Computed values

r²SCAN-D4//ωB97X-D3(BJ) run on gas-phase dissociative ionization e⁻ + La(NEtMe)2(OH) → La(NEtMe)2⁺ (rearranged) + OH + 2 e⁻ (remark: not checked against measurements) finished: 0 K thermochemical limit for the reaction = 9.54 eV
RPBE//r²SCAN+rVV10 run on Ru(10-10) with a terrace Cl coverage of 6.5 nm⁻², etch step *RuOCl + *Cl → RuOCl2(g) (the Ru is an adatom, and takes Cl from the terrace), 0.92 nm² surface cell (remark: not checked against measurements; its electronic state is in doubt; r2SCAN+rVV10's magnetism here may be an artefact; the open-shell product is less sure; the saddle may be that of another motion) finished: overall barrier including desorption (largest rise from any state to a later one) = 2.71 eV